DFT results

[rev-vdW-DF2] Cl replacing one S atom in isolated 1L puckered GeS: most stable charge state for E_F at midgap = 1 e
[rev-vdW-DF2] Ta(NH)Cl2* → TaNCl2* + H* on the N-terminated ε-TaN(10-11) surface (remark: this method missed its lab check; the barrier may be far too high, as the path may not begin at the reactant's lowest pose): forward barrier E_a,fwd, referenced to the adsorbed reactant = 1.03 eV
[PBE0-D3(BJ)//ωB97X-D3(BJ)] the gas-phase dissociative electron attachment e⁻ + SiH3CH2SiH2Me → CH3SiH2CH2SiH2⁻ + H, parent molecule: 1,3-disilabutane (remark: not checked against measurements): thermochemical onset at 0 K = 2.38 eV
[ωB97M-V/SMD//B3LYP-D4 with no outer waters and a literature proton hydration energy] the aqueous equilibrium [In(C2H3N3)(H2O)5]³⁺ ⇌ [In(C2H3N3)(OH)(H2O)4]²⁺ + H⁺, ligand, in any protonation state: 1,2,4-triazole (remark: this method missed its lab check; the method's mean absolute error on like measurements is 4.1 log units): acid dissociation constant (pKa) at 25 °C = -1.8, standard Gibbs free energy of reaction at 25 °C = -10.5 kJ/mol
[HSE06-D3(BJ)//r2SCAN+rVV10] clean α-Al2O3(0001), reaction Al(acnac)2* + Hacnac(g) → Al(acnac)3* + H* (on O) (acnac = 4-iminopent-2-en-2-olate) at a top Al atom (originally bonded to 3 O), 1.37 nm^2 surface supercell (remark: not checked against measurements; a state may be metastable; crowded by its periodic images): reaction energy for uptake of the ligand = -1.63 eV
[LAK with a full core hole on r2SCAN geometries] amorphous InGaZnO4, O atom (neighbours Zn at 1.97 Å (which has 4 O), Zn at 2.04 Å (3 O), Zn at 2.07 Å (4 O), In at 2.13 Å (5 O); 2.78 Å from the defect) at an O vacancy (charge 0; the missing O was bonded to 1 Ga and 2 Zn; nearest metals Zn at 1.6 Å, Ga at 1.7 Å, Zn at 1.8 Å, Zn at 2.7 Å and Zn at 3.3 Å), 1 eV broadening, energy scale calibrated to ZnO's measured peak (remark: not checked against measurements; a learned potential made the glass): O K-edge XANES peak height (absolute cross section, peak 1 of 5) = 1.02 Mb, absolute height of the 2nd of 5 peaks in the oxygen K-edge absorption spectrum = 1.04 Mb, O K-edge XANES intensity at the top of peak 3 of 5 (as a cross section) = 0.81 Mb, σ_peak (O K-edge, peak 4 of 5) = 0.41 Mb, σ_peak (O K-edge, peak 5 of 5) = 0.43 Mb
[PBEsol (partly with r2SCAN force constants) + T-matrix] germanium, Sn substitutional, charge state q = 0 (remark: not checked against measurements; the host's gap nearly or wholly closes in this functional): ν_res for phonon scattering = 1.7 THz
[r2SCAN+rVV10] wurtzite Al0.67Sc0.33N with Ca on 8.33% of the cation sites and O on 8.33% of the anion sites, stress-free, one quasi-random Al28Sc16Ca4N44O4 cell, single domain (remark: not checked against measurements): C11 = 268 GPa, C12 = 146 GPa, C13 = 129 GPa, C33 = 198 GPa, C44 = 90 GPa
[r2SCAN+rVV10//rev-vdW-DF2] surface step CH3C(CH)C(CH)CH3* + O* → CH3C(C)C(CH)CH3* + OH* on the (10-11) face of ruthenium (remark: not checked against measurements): ΔE_rxn (species adsorbed separately) = -0.09 eV
[optB88-vdW//rev-vdW-DF2] B2 nickel monoaluminide (#221): enthalpy of formation at 298 K (harmonic approximation) = -0.655 eV per atom
[r2SCAN+rVV10] amorphous SiO2 with 4.1 OH/nm², reaction O-H* + Ru(cymene)(chd) → O-Ru(cymene)(chd·H)* (Ru(cymene)(chd) = (1,3-cyclohexadiene)(p-cymene)ruthenium) at a full inhibitor layer of bis(dimethylamino)dimethylsilane (bound by SiMe2(NMe2)2 + H* → SiC4H12N* + C2H7N; 2.1 per nm²), less one molecule per cell,, simulation cell cross-section 1.45 nm² (remark: one patch of a glass that a learned potential made; the reference layer relaxed to a lower form; the slab has a lower form): interatomic distance between the reacting hydrogen and carbon atoms at the transition state = 1.36 Å, interatomic distance between the reacting ruthenium and oxygen atoms at the transition state = 3.38 Å, interatomic distance between the reacting oxygen and hydrogen atoms at the transition state = 1.44 Å, interatomic distance between the reacting ruthenium and carbon atoms at the transition state = 2.29 Å
[transition-state theory on r2SCAN-D4//PBE0-D3(BJ) with Lindemann falloff] gas-phase reaction Al(CH2CHCH2)(CH3)2 → Al(CH2CHCH)(CH3) + CH4 (remark: the same calculation in ωB97M-V missed its lab check on main-group rates): log10(k_uni/s⁻¹) at 300 °C, 100 Pa N2 buffer gas = -5.1